First-principles data

When Tb2Ti2O5S2 (No. 139) (calculated at 600 K) is calculated with r²SCAN, the lattice component of thermal conductivity (κ_l) is 3.6 W m-1 K-1, the lattice contribution to thermal conductivity in the isotopically pure limit is 3.6 W m-1 K-1, the lattice thermal conductivity including grain-boundary scattering (100 nm grains) is 2.9 W m-1 K-1, the lattice component of thermal diffusivity is 1.4 mm²/s, the volumetric heat capacity at constant volume is 2.62 MJ/(m³ K) and the anharmonic linewidth/frequency (heat-capacity-weighted, %) is 6.9.
We ran r²SCAN on painite (CaAl9ZrO15(BO3)) (calculated at 300 K) and found that its lattice component of thermal conductivity (κ_l) is 6.4 W m-1 K-1, its lattice contribution to thermal conductivity in the isotopically pure limit is 6.5 W m-1 K-1, its lattice thermal conductivity including grain-boundary scattering (100 nm grains) is 4.7 W m-1 K-1, its lattice component of thermal diffusivity is 2.2 mm²/s, its volumetric heat capacity at constant volume is 2.88 MJ/(m³ K) and its anharmonic linewidth/frequency (heat-capacity-weighted, %) is 1.3.
When Ba2GeTe2Se2 (No. 11) (calculated at 300 K) is calculated with r2SCAN+rVV10, the lattice component of thermal conductivity (κ_l) is 0.92 W m-1 K-1, the lattice contribution to thermal conductivity in the isotopically pure limit is 0.93 W m-1 K-1, the lattice thermal conductivity including grain-boundary scattering (100 nm grains) is 0.72 W m-1 K-1, the lattice component of thermal diffusivity is 0.77 mm²/s, the volumetric heat capacity at constant volume is 1.19 MJ/(m³ K) and the anharmonic linewidth/frequency (heat-capacity-weighted, %) is 2.7.
When AgBi2O4 (No. 130) (calculated at 300 K) is calculated with r²SCAN, the κ_ph ∥ a is 3.5 W m-1 K-1, the lattice contribution to the b-axis thermal conductivity is 3.5 W m-1 K-1 and the lattice thermal conductivity along [001] is 4.9 W m-1 K-1.
We ran r²SCAN on RbHB2P2O9 (No. 14) (calculated at 600 K) and found that its lattice component of thermal conductivity (κ_l) is 1.3 W m-1 K-1, its lattice contribution to thermal conductivity in the isotopically pure limit is 1.3 W m-1 K-1, its lattice thermal conductivity including grain-boundary scattering (100 nm grains) is 1.3 W m-1 K-1, its lattice component of thermal diffusivity is 0.48 mm²/s, its volumetric heat capacity at constant volume is 2.73 MJ/(m³ K) and its anharmonic linewidth/frequency (heat-capacity-weighted, %) is 6.8.
We ran r2SCAN+rVV10 on MgAl2Te2Se2 (No. 1) (calculated at 300 K) and found that its lattice component of thermal conductivity (κ_l) is 6.3 W m-1 K-1, its lattice contribution to thermal conductivity in the isotopically pure limit is 6.5 W m-1 K-1, its lattice thermal conductivity including grain-boundary scattering (100 nm grains) is 3.4 W m-1 K-1, its lattice component of thermal diffusivity is 4.8 mm²/s, its volumetric heat capacity at constant volume is 1.32 MJ/(m³ K) and its anharmonic linewidth/frequency (heat-capacity-weighted, %) is 0.80.
We ran r²SCAN on Ca2(AsO4)Cl (No. 57) (calculated at 600 K) and found that its κ_ph ∥ a is 1.2 W m-1 K-1, its lattice contribution to the b-axis thermal conductivity is 1.8 W m-1 K-1 and its lattice thermal conductivity along [001] is 1.3 W m-1 K-1.
We ran r²SCAN on Na3Mg2P5O16 (P2/c) (at 600 K) and found that its κ_ph ∥ a is 1.2 W m-1 K-1, its lattice contribution to the b-axis thermal conductivity is 1.2 W m-1 K-1 and its lattice thermal conductivity along [001] is 1.3 W m-1 K-1.